At the r2SCAN+rVV10 level, a parallel-plate capacitor of wurtzite-type AlN(0001) with both Cr(111) plates grounded (8 cation planes thick, bcc Cr strained to fit the film, abrupt single-domain model, at the interface that the polarization points away from) (remark: not checked against measurements; an electrode reconstructed) shows a surface density of contacts between the film's N and the electrode's Cr of 17.2 per nm², a minimum distance between N in the film and Cr in the electrode of 1.81 Å, an average N(film)–Cr(electrode) contact distance of 2.13 Å, a surface density of contacts between the film's Al and the electrode's Cr of 25.7 per nm², a minimum distance between Al in the film and Cr in the electrode of 2.56 Å and an average Al(film)–Cr(electrode) contact distance of 2.90 Å.